DFT results

* wurtzite AlN with 8.33% B and 8.33% Lu on the cation sublattice, 0 GPa, Al$_{40}$B$_{4}$Lu$_{4}$N$_{48}$ quasirandom supercell, single configuration: r2SCAN+rVV10 (remark: this method missed its lab check) optical dielectric constant normal to the c-axis 4.55, high-frequency dielectric constant parallel to the c axis 4.68
* wurtzite Al0.75Sc0.25N with Mg on 6.25% of the cation sites and compensating vacancies on 2.08% of the N sites, stress-free, one quasi-random Al33Sc12Mg3N47 cell: DFT-HSE06 (remark: the same calculation in r2SCAN+rVV10 missed its lab check) optical dielectric constant normal to the c-axis 4.63, high-frequency dielectric constant parallel to the c axis 4.85
* wurtzite-type ZnO, (0001)-oriented film, +2% biaxial strain: DFT-r2SCAN (remark: the same calculation in r2SCAN+rVV10 missed its lab check) optical dielectric constant normal to the c-axis 4.39, high-frequency dielectric constant parallel to the c axis 4.36
* vacancy-compensated Mg-doped wurtzite GaN (Mg on 12.5% of cation sites, vacancies on 4.17% of N sites), 0 GPa, Ga$_{42}$Mg$_{6}$N$_{46}$ quasirandom supercell, single configuration: DFT (LDA) (remark: the same calculation in r2SCAN+rVV10 missed its lab check; the gap is narrow, which makes responses unsure) optical dielectric constant normal to the c-axis 6.43, high-frequency dielectric constant parallel to the c axis 6.50
* wurtzite ZnO with Na on 4.17% of the cation sites and B on 4.17% of the cation sites, stress-free, one quasi-random Zn44Na2B2O48 cell: DFT-PBEsol (remark: the same calculation in r2SCAN+rVV10 missed its lab check) optical dielectric constant normal to the c-axis 4.97, high-frequency dielectric constant parallel to the c axis 5.01
* GaN (wurtzite), O content 12.5% of anion sites, compensating cation vacancies 4.17% of cation sites, fully relaxed Ga$_{46}$N$_{42}$O$_{6}$ supercell: r2SCAN+rVV10 (remark: this method missed its lab check) optical dielectric constant normal to the c-axis 5.10, high-frequency dielectric constant parallel to the c axis 5.26
* wurtzite AlN with Ca on 8.33% of the cation sites and Si on 8.33% of the cation sites, (0001) film at +3% biaxial strain, one quasi-random Al40Ca4Si4N48 cell: DFT-PBEsol (remark: the same calculation in r2SCAN+rVV10 missed its lab check) optical dielectric constant normal to the c-axis 4.83, high-frequency dielectric constant parallel to the c axis 4.99
* wurtzite AlN with 25% Ca and 25% Si on the cation sublattice, 0 GPa, Al$_{24}$Ca$_{12}$Si$_{12}$N$_{48}$ quasirandom supercell, single configuration: DFT (LDA) (remark: the same calculation in r2SCAN+rVV10 missed its lab check) optical dielectric constant normal to the c-axis 4.97, high-frequency dielectric constant parallel to the c axis 5.03
* wurtzite AlN with 12.5% B and 12.5% Gd on the cation sublattice, 0 GPa, Al$_{36}$B$_{6}$Gd$_{6}$N$_{48}$ quasirandom supercell, single configuration: DFT-r2SCAN (remark: the same calculation in r2SCAN+rVV10 missed its lab check) optical dielectric constant normal to the c-axis 4.81, high-frequency dielectric constant parallel to the c axis 4.89
* wurtzite Al$_{0.75}$Sc$_{0.25}$N with 16.7% Gd on the cation sublattice, 0 GPa, Al$_{28}$Sc$_{12}$Gd$_{8}$N$_{48}$ quasirandom supercell, single configuration: DFT-r2SCAN (remark: the same calculation in r2SCAN+rVV10 missed its lab check) optical dielectric constant normal to the c-axis 5.34, high-frequency dielectric constant parallel to the c axis 5.51
* wurtzite GaN with 8.33% Ca and 4.17% Ta on the cation sublattice, 0 GPa, Ga$_{42}$Ca$_{4}$Ta$_{2}$N$_{48}$ quasirandom supercell, single configuration: DFT-r2SCAN (remark: the same calculation in r2SCAN+rVV10 missed its lab check) optical dielectric constant normal to the c-axis 5.58, high-frequency dielectric constant parallel to the c axis 5.74
* wurtzite Al$_{0.75}$Sc$_{0.25}$N with 8.33% Ca and 8.33% Zr on the cation sublattice, 0 GPa, Al$_{28}$Sc$_{12}$Zr$_{4}$Ca$_{4}$N$_{48}$ quasirandom supercell, single configuration: DFT-PBEsol (remark: the same calculation in r2SCAN+rVV10 missed its lab check) optical dielectric constant normal to the c-axis 5.70, high-frequency dielectric constant parallel to the c axis 6.02
* wurtzite GaN with 4.17% Zn and 2.08% Nb on the cation sublattice, 0 GPa, Ga$_{45}$Zn$_{2}$NbN$_{48}$ quasirandom supercell, single configuration: DFT-HSE06 (remark: the same calculation in r2SCAN+rVV10 missed its lab check) optical dielectric constant normal to the c-axis 5.20, high-frequency dielectric constant parallel to the c axis 5.36
* wurtzite GaN with 16.7% Gd on the cation sublattice, film orientation (0001), +1% biaxial strain, Ga$_{40}$Gd$_{8}$N$_{48}$ simulation cell, one quasi-random structure: DFT (LDA) (remark: the same calculation in r2SCAN+rVV10 missed its lab check) optical dielectric constant normal to the c-axis 6.33, high-frequency dielectric constant parallel to the c axis 6.37
* wurtzite AlN with 8.33% Nd on the cation sublattice, 0 GPa, Al$_{44}$Nd$_{4}$N$_{48}$ quasirandom supercell, single configuration: DFT-HSE06 (remark: the same calculation in r2SCAN+rVV10 missed its lab check) optical dielectric constant normal to the c-axis 4.49, high-frequency dielectric constant parallel to the c axis 4.63
* cation-deficient wurtzite AlN with 2.08% of cation sites vacant to compensate Zr on 6.25% of cation sites, film orientation (0001), 0% biaxial strain, Al$_{44}$Zr$_{3}$N$_{48}$ simulation cell, one quasi-random structure: DFT (LDA) (remark: the same calculation in r2SCAN+rVV10 missed its lab check) optical dielectric constant normal to the c-axis 4.75, high-frequency dielectric constant parallel to the c axis 5.00
* vacancy-compensated Zn-doped wurtzite AlN (Zn on 12.5% of cation sites, vacancies on 4.17% of N sites), 0 GPa, Al$_{42}$Zn$_{6}$N$_{46}$ quasirandom supercell, single configuration: DFT-HSE06 (remark: the same calculation in r2SCAN+rVV10 missed its lab check) optical dielectric constant normal to the c-axis 4.28, high-frequency dielectric constant parallel to the c axis 4.49
* wurtzite GaN with 33.3% La on the cation sublattice, film orientation (0001), -1% biaxial strain, Ga$_{32}$La$_{16}$N$_{48}$ simulation cell, one quasi-random structure: r2SCAN+rVV10 (remark: this method missed its lab check) optical dielectric constant normal to the c-axis 6.87, high-frequency dielectric constant parallel to the c axis 6.92
* vacancy-compensated Ca-doped wurtzite AlN (Ca on 12.5% of cation sites, vacancies on 4.17% of N sites), 0 GPa, Al$_{42}$Ca$_{6}$N$_{46}$ quasirandom supercell, single configuration: DFT-HSE06 (remark: the same calculation in r2SCAN+rVV10 missed its lab check) optical dielectric constant normal to the c-axis 4.41, high-frequency dielectric constant parallel to the c axis 4.59
* wurtzite GaN with 8.33% Mg and 8.33% Ge on the cation sublattice, 0 GPa, Ga$_{40}$Mg$_{4}$Ge$_{4}$N$_{48}$ quasirandom supercell, single configuration: r2SCAN+rVV10 (remark: this method missed its lab check) optical dielectric constant normal to the c-axis 5.35, high-frequency dielectric constant parallel to the c axis 5.51
* wurtzite GaN with 8.33% Be and 8.33% Ti on the cation sublattice, 0 GPa, Ga$_{40}$Be$_{4}$Ti$_{4}$N$_{48}$ quasirandom supercell, single configuration: DFT-PBEsol (remark: the same calculation in r2SCAN+rVV10 missed its lab check) optical dielectric constant normal to the c-axis 6.15, high-frequency dielectric constant parallel to the c axis 6.46
* wurtzite GaN with 12.5% Zn and 12.5% Sn on the cation sublattice, 0 GPa, Ga$_{36}$Zn$_{6}$Sn$_{6}$N$_{48}$ quasirandom supercell, single configuration: DFT-r2SCAN (remark: the same calculation in r2SCAN+rVV10 missed its lab check) optical dielectric constant normal to the c-axis 5.99, high-frequency dielectric constant parallel to the c axis 6.24
* wurtzite AlN with 8.33% Mg and 8.33% Si on the cation sublattice, film orientation (0001), +3% biaxial strain, Al$_{40}$Mg$_{4}$Si$_{4}$N$_{48}$ simulation cell, one quasi-random structure: DFT-PBEsol (remark: the same calculation in r2SCAN+rVV10 missed its lab check) optical dielectric constant normal to the c-axis 4.68, high-frequency dielectric constant parallel to the c axis 4.88
* wurtzite GaN with 25% Zn and 25% Zr on the cation sublattice, 0 GPa, Ga$_{24}$Zn$_{12}$Zr$_{12}$N$_{48}$ quasirandom supercell, single configuration: DFT-PBEsol (remark: the same calculation in r2SCAN+rVV10 missed its lab check) optical dielectric constant normal to the c-axis 7.04, high-frequency dielectric constant parallel to the c axis 7.22